| Crystal | Symmetry | Method | Result |
|---|---|---|---|
| GaLa3Tl2 | P-3m1 | r2SCAN | second-order elastic constant C33 99.41 GPa; second-order elastic constant C44 18.93 GPa; Poisson's ratio (Voigt–Reuss–Hill average) 0.322; aggregate compressional wave velocity VP 3.150 km/s; polycrystalline shear wave velocity 1.615 km/s; θD^el 173.3 K |
| N4Ta3Ti3 | P4mm | PBEsol | second-order elastic constant C33 369.0 GPa; second-order elastic constant C44 96.01 GPa; Poisson's ratio (Voigt–Reuss–Hill average) 0.295; aggregate compressional wave velocity VP 6.416 km/s; polycrystalline shear wave velocity 3.461 km/s; θD^el 508.4 K |
| AlCuLa | P4/nmm | PBEsol | second-order elastic constant C33 79.05 GPa; second-order elastic constant C44 7.43 GPa; direction-averaged Drude plasma frequency 4.219 eV; free-carrier plasma energy in the ab plane 4.666 eV; ωp ∥ c 3.142 eV; direction-averaged ρλ 13.25 10⁻¹⁶ Ω m² |
| CaCoFeP2 | I-4m2 | HSE06 | second-order elastic constant C33 150.4 GPa; second-order elastic constant C44 126.3 GPa; Poisson's ratio (Voigt–Reuss–Hill average) 0.162; aggregate compressional wave velocity VP 7.321 km/s; polycrystalline shear wave velocity 4.651 km/s; θD^el 638.3 K |
| KLiNaSb | R3m | PBEsol | second-order elastic constant C33 19.53 GPa; second-order elastic constant C44 5.42 GPa; Poisson's ratio (Voigt–Reuss–Hill average) 0.214; aggregate compressional wave velocity VP 3.325 km/s; polycrystalline shear wave velocity 2.006 km/s; θD^el 207.8 K |
| CNTiV | P4mm | PBEsol | second-order elastic constant C33 632.1 GPa; second-order elastic constant C44 177.4 GPa; Poisson's ratio (Voigt–Reuss–Hill average) 0.227; aggregate compressional wave velocity VP 10.03 km/s; polycrystalline shear wave velocity 5.961 km/s; θD^el 942.0 K |
| LaRh2GeP | I4mm | PBEsol | second-order elastic constant C33 194.1 GPa; second-order elastic constant C44 91.62 GPa; direction-averaged Drude plasma frequency 3.645 eV; free-carrier plasma energy in the ab plane 3.191 eV; ωp ∥ c 4.416 eV; direction-averaged ρλ 14.72 10⁻¹⁶ Ω m² |
| Co2PtPdSi2 | P4mm | PBEsol | second-order elastic constant C33 359.6 GPa; second-order elastic constant C44 65.71 GPa; Poisson's ratio (Voigt–Reuss–Hill average) 0.357; aggregate compressional wave velocity VP 5.534 km/s; polycrystalline shear wave velocity 2.609 km/s; θD^el 377.7 K |
| Al4CuPt2 | P4/mmm | PBEsol | second-order elastic constant C33 192.7 GPa; second-order elastic constant C44 78.34 GPa; Poisson's ratio (Voigt–Reuss–Hill average) 0.350; aggregate compressional wave velocity VP 5.048 km/s; polycrystalline shear wave velocity 2.423 km/s; θD^el 328.1 K |
| KGaO2 | P63/mmc | PBEsol | second-order elastic constant C33 237.6 GPa; second-order elastic constant C44 49.81 GPa; Poisson's ratio (Voigt–Reuss–Hill average) 0.282; aggregate compressional wave velocity VP 6.419 km/s; polycrystalline shear wave velocity 3.538 km/s; θD^el 511.5 K |
| AsLu2O2SbZn2 | P4mm | PBEsol | second-order elastic constant C33 119.5 GPa; second-order elastic constant C44 18.56 GPa; Poisson's ratio (Voigt–Reuss–Hill average) 0.316; aggregate compressional wave velocity VP 3.839 km/s; polycrystalline shear wave velocity 1.992 km/s; θD^el 257.1 K |
| Cu4PtSr | P-6m2 | PBEsol | second-order elastic constant C33 221.0 GPa; second-order elastic constant C44 52.51 GPa; direction-averaged Drude plasma frequency 4.279 eV; free-carrier plasma energy in the ab plane 4.184 eV; ωp ∥ c 4.463 eV; direction-averaged ρλ 19.14 10⁻¹⁶ Ω m² |
| Ag4Rh | I4/m | PBEsol | second-order elastic constant C33 179.2 GPa; second-order elastic constant C44 64.56 GPa; Γ-point frequency of the computational cell's topmost phonon branch 181.3 cm-1; Poisson's ratio (Voigt–Reuss–Hill average) 0.356; aggregate compressional wave velocity VP 4.281 km/s; polycrystalline shear wave velocity 2.024 km/s |
| NiRh2Ti3 | P4/mmm | HSE06 | second-order elastic constant C33 292.4 GPa; second-order elastic constant C44 49.12 GPa; Poisson's ratio (Voigt–Reuss–Hill average) 0.386; aggregate compressional wave velocity VP 5.728 km/s; polycrystalline shear wave velocity 2.471 km/s; θD^el 343.5 K |
| Mo3RuW2 | P4/mmm | PBEsol | second-order elastic constant C33 421.9 GPa; second-order elastic constant C44 121.2 GPa; direction-averaged Drude plasma frequency 5.032 eV; free-carrier plasma energy in the ab plane 5.197 eV; ωp ∥ c 4.684 eV; direction-averaged ρλ 8.168 10⁻¹⁶ Ω m² |
| CdInPS | R3m | r2SCAN | second-order elastic constant C33 113.7 GPa; second-order elastic constant C44 21.94 GPa; Poisson's ratio (Voigt–Reuss–Hill average) 0.323; aggregate compressional wave velocity VP 4.598 km/s; polycrystalline shear wave velocity 2.349 km/s; θD^el 265.8 K |
| MgO6TeTi | P312 | r2SCAN | second-order elastic constant C33 162.1 GPa; second-order elastic constant C44 52.89 GPa; Poisson's ratio (Voigt–Reuss–Hill average) 0.279; aggregate compressional wave velocity VP 6.710 km/s; polycrystalline shear wave velocity 3.713 km/s; θD^el 550.7 K |
| Al2In2LaY | P-3m1 | PBEsol | second-order elastic constant C33 82.23 GPa; second-order elastic constant C44 63.30 GPa; direction-averaged Drude plasma frequency 3.914 eV; free-carrier plasma energy in the ab plane 3.532 eV; ωp ∥ c 4.583 eV; direction-averaged ρλ 17.30 10⁻¹⁶ Ω m² |
| Cl6CsInSr | P312 | PBEsol | second-order elastic constant C33 12.26 GPa; second-order elastic constant C44 5.68 GPa; Poisson's ratio (Voigt–Reuss–Hill average) 0.346; aggregate compressional wave velocity VP 2.599 km/s; polycrystalline shear wave velocity 1.262 km/s; θD^el 127.7 K |
| La3MgY2 | P4/mmm | PBEsol | second-order elastic constant C33 41.64 GPa; second-order elastic constant C44 29.40 GPa; Poisson's ratio (Voigt–Reuss–Hill average) 0.298; aggregate compressional wave velocity VP 3.205 km/s; polycrystalline shear wave velocity 1.720 km/s; θD^el 180.3 K |
| ordered RuGe0.2Si0.8 | P4/mmm | PBEsol | second-order elastic constant C33 501.4 GPa; second-order elastic constant C44 83.79 GPa; Poisson's ratio (Voigt–Reuss–Hill average) 0.315; aggregate compressional wave velocity VP 6.803 km/s; polycrystalline shear wave velocity 3.537 km/s; θD^el 507.1 K |
| ordered BCl1.5I1.5 | P-6 | rVV10 | second-order elastic constant C33 11.12 GPa; second-order elastic constant C44 2.10 GPa; Poisson's ratio (Voigt–Reuss–Hill average) 0.308 |
| Cu2HfSc3 | P4/mmm | PBEsol | second-order elastic constant C33 133.7 GPa; second-order elastic constant C44 54.76 GPa; direction-averaged Drude plasma frequency 3.688 eV; free-carrier plasma energy in the ab plane 4.046 eV; ωp ∥ c 2.840 eV; direction-averaged ρλ 12.67 10⁻¹⁶ Ω m² |
| CaCuAsN | P4/nmm | PBEsol | second-order elastic constant C33 212.3 GPa; second-order elastic constant C44 49.18 GPa; Poisson's ratio (Voigt–Reuss–Hill average) 0.297; aggregate compressional wave velocity VP 5.431 km/s; polycrystalline shear wave velocity 2.918 km/s; θD^el 389.9 K |